Q: What does r2SCAN give for AlBO3 [C2/c]?
A: The density is 3.55 g/cm³ and the cohesive energy is 6.56 eV/atom.

Q: What does r2SCAN+rVV10 give for RuAu3P3 [P-1]?
A: The density is 11.32 g/cm³, the energy above competing phases is 63 meV/atom, the cohesive energy is 4.40 eV/atom and the states at Fermi level is 0.16 per eV per atom.

Q: What does rev-vdW-DF2 give for Pd3As2S6 [P-3m1, trigonal]?
A: The density is 4.97 g/cm³ and the energy above competing phases is 18 meV/atom.

Q: What does r2SCAN+rVV10 give for ScSb3S6 [Pnma, orthorhombic]?
A: The density is 4.23 g/cm³, the energy above competing phases is 12 meV/atom and the cohesive energy is 3.89 eV/atom.